First-principles data

Formula & Space group & Method & Result \\
\hline
Sn3InAu4 & Pmm2 & DFT (PBEsol) & density of states within about 0.2 eV of the Fermi level 0.326 states/eV per atom \\
InSc4SiC2 & P-6m2 & DFT (PBEsol) & volume 17.0 Å³ per atom \\
Cu3Au-type Au3Pd & - & DFT (PBEsol) & electron-phonon coupling constant λ 0.115; electrons' mean free path at 300 K 40.73 nm \\
AgNaF6 & R-3 & DFT (PBEsol) & formation energy -1.31 eV per atom \\